| Crystal | Space group | Case | Method | Remark | A_iso(²⁵Mg) [MHz] | Anisotropic ²⁵Mg hyperfine coupling constant b (A∥ = a + 2b) [MHz] |
|---|---|---|---|---|---|---|
| MgO | Fm-3m | Ga on Mg's site next to Ga on Mg's site, charge -1, spin 1/2, about C2h symmetry, nucleus: Mg with 6 O at 2.07 to 2.12 Å, 4.23 Å from the atom with the most spin, mean of 2 alike | DD-PBE0 on HSE06 geometries | this charge is never the stable one; the isotropic part lacks core polarization | -2.42 | -0.19 |